[PBEsol] Mg5CrSi6O18 (space group P-1), middle pair: net spin moment of the cell = 8 μB, largest spin moment on one atom = 3.195 μB
[LDA] As3Be4Rb (space group P4/mmm, no. 123), neutral As vacancy (V_As) (4-fold site), 32-atom simulation cell (remark: doubtful: the moment doesn't fit the electron count, so bands are partly filled on this k-mesh): net spin moment of the cell = 0.771 μB, largest spin moment on one atom = 0.020 μB
[r2SCAN+D3(BJ)-ATM] O3RuTi (space group R-3, no. 148), neutral Ru vacancy (V_Ru), 40-atom simulation cell: net spin moment of the cell = 2 μB, largest spin moment on one atom = 0.296 μB
[PBEsol] B4CrFe2Mg (space group Pmmm, no. 47): net spin moment of the cell = 8.087 μB, largest spin moment on one atom = 1.033 μB
[PBEsol] Cl2Cs (space group I4/mmm, no. 139), neutral H interstitial (H_i), 30-atom simulation cell: net spin moment of the cell = 1 μB, largest spin moment on one atom = 0.869 μB
[PBEsol] CuI2O6 (space group P21), Mn substituting for Cu, 1 in 4: net spin moment of the cell = 6 μB, largest spin moment on one atom = 3.246 μB
[r2SCAN+rVV10] KBiO2 (space group C2/c), Si substituting for Bi, 1 in 8: net spin moment of the cell = 1 μB, largest spin moment on one atom = 0.047 μB
[BEEF-vdW] FeGa3 (space group P4_2/mnm, no. 136), substitutional Br impurity at the Ga site (Br_Ga) (3-fold site), site fraction 1/24 (remark: doubtful: the moment doesn't fit the electron count, so bands are partly filled on this k-mesh): net spin moment of the cell = 1.473 μB, largest spin moment on one atom = 0.734 μB